Calculated properties

With r2SCAN, we obtain for Ti3MoGa2 [P4/mmm] a cell volume per atom of 15.7 Å³/atom.